Q: What does DFT (PBEsol) give for MgZnSiS4 in Imma?
A: The bulk modulus is 87 GPa.

Q: What does DFT (PBEsol) give for Mg3Pd4Zn2 in P-3m1?
A: The bulk modulus is 112 GPa.

Task: estimate the DFT (PBEsol) result for Sr2GaO3H in I4mm.
Answer: bulk modulus 101 GPa

Q: What does DFT (LDA) give for Rb3ClBr2 in P-3m1?
A: The bulk modulus is 21 GPa.

Task: estimate the PET-MAD-S 1.6 (machine-learned potential) result for Ti2NbAl3 in Cmmm.
Answer: bulk modulus 119 GPa

Q: What does DFT (PBEsol) give for BaTl2Te4 in P4/nbm?
A: The bulk modulus is 21 GPa.

Task: estimate the SevenNet-l3i5 (machine-learned potential) result for Ti2CuIn in P4/mmm.
Answer: bulk modulus 108 GPa

Q: What does MACE-MPA-0 (machine-learned potential) give for Li2CaTiO4 in I-42m?
A: The bulk modulus is 70 GPa.

Task: estimate the GFN1-xTB (tight binding) result for TiMo2S5Se in P3m1 (remark: doubtful: it relaxed to a cell whose proportions differ from the given one's by over 8%).
Answer: bulk modulus 53 GPa

Task: estimate the PET-MAD-S 1.6 (machine-learned potential) result for BaSrLa2Pt8 in Immm.
Answer: bulk modulus 96 GPa

Q: What does DFT (PBEsol) give for HfRh2Cu in P4/mmm?
A: The bulk modulus is 215 GPa.

Task: estimate the PET-OMAD-S (machine-learned potential) result for Ti2NbN3 in I4/mmm.
Answer: bulk modulus 259 GPa

Q: What does PET-OMat-S (machine-learned potential) give for Nb9FeRu2 in C2/m?
A: The bulk modulus is 193 GPa.

Q: What does PET-OMAD-S (machine-learned potential) give for Zr3NbN4 in Pm-3m?
A: The bulk modulus is 255 GPa.

Q: What does DFT (PBEsol) give for PbRe2O6 in P-31m (remark: doubtful)?
A: The bulk modulus is 97 GPa.

Q: What does DFT (PBEsol) give for RbNiSbF6 in P3?
A: The bulk modulus is 23 GPa.

Task: estimate the SevenNet-l3i5 (machine-learned potential) result for Mg2HgZn3S6 in P3m1.
Answer: bulk modulus 61 GPa

Task: estimate the DFT (PBEsol) result for Cs2KOBr in P4/mmm.
Answer: bulk modulus 18 GPa

Q: What does DFT (PBEsol) give for HfPd5Zn in P4/mmm?
A: The bulk modulus is 164 GPa.

Task: estimate the DFT (PBEsol) result for TaWRu4Ir2 in C2/m.
Answer: bulk modulus 341 GPa

Task: estimate the PET-OMat-S (machine-learned potential) result for HfTiPdCu in P4mm.
Answer: bulk modulus 133 GPa

Q: What does DFT (PBEsol) give for Hg2Zn3S2Te3 in R3m?
A: The bulk modulus is 52 GPa.

Task: estimate the DFT (PBEsol) result for La2RuGaSb in P4/mmm.
Answer: bulk modulus 68 GPa

Task: estimate the PET-OMAD-S (machine-learned potential) result for Sc2NbB6 in P6/mmm.
Answer: bulk modulus 202 GPa

Task: estimate the rVV10 result for SnTiSe2Te2 in P2/m.
Answer: bulk modulus 31 GPa

Q: What does rVV10 give for V2PtS2Se4 in P3m1?
A: The bulk modulus is 45 GPa.

Task: estimate the MACE-MPA-0 (machine-learned potential) result for YPdAg4 in R3m.
Answer: bulk modulus 91 GPa

Q: What does MACE-MPA-0 (machine-learned potential) give for PbH2CdO2Cl2 in P3m1?
A: The bulk modulus is 23 GPa.

Q: What does DFT (PBEsol) give for NaLi3Te2 in P-4m2?
A: The bulk modulus is 25 GPa.

Task: estimate the PET-OMAD-S (machine-learned potential) result for HfTiC2 in P4/mmm.
Answer: bulk modulus 248 GPa

Task: estimate the MACE-MPA-0 (machine-learned potential) result for CaFe2HfO6 in R3 (remark: not the ground state).
Answer: bulk modulus 138 GPa

Q: What does DFT (PBEsol) give for Nb6C3N in R3?
A: The bulk modulus is 278 GPa.